Calculated properties

formula & space group & system & functional & ⟨d⟩ from the doped site to its 16 NNs [Å] & ΔV_atom/V_atom [%] \\
\hline
Ag4BiSb & F-43m & silicon-for-bismuth substitution, 1 of 4 replaced & r2SCAN & 3.255 & 0.741 \\